r2SCAN meta-GGA run on Si(100)-(2×1), with one H on each dimer atom, then modified (H replaced by I: 3.4 per nm²), recoil ejection of SiI from the surface, kick along the outward normal to the group SiI as a whole, which has 3 Si-Si bonds to the surface and whose Si lies 2.27 Å below the highest atom, 1.18 nm² cell at 0 K (remark: Bader's method divides the host's own bonds unreliably) finished: Bader charge of the kicked Si (before the kick) = 0.38 e, mean Bader charge of the Si bonded to it (before the kick) = 0.26 e